With RPBE, we obtain for Cu substituting for Co at the Σ9 (221)[1-10] symmetric tilt grain boundary in fluorite CoSi2 (one solute atom per 1.27 nm²) (remark: not checked against measurements) a segregation energy at the most stable site, relative to a substitutional site in bulk CoSi2 (negative = favorable segregation) of -0.07 eV.